Calculated properties

## Bi4Re2O13 (P21)
DD-r2SCANH with spin-orbit coupling results
theoretical bandgap: 4.39 eV

## Cu1 Na2 O2 Rb1 (Pnnm)
DFT-HSE06 results
theoretical bandgap: 3.28 eV